monoclinic Ca5Li2 intermetallic (space group C2/c, no. 15)
functional: PBEsol
mean distance d_avg of the 8 nearest atoms from the Li site: 3.514 Å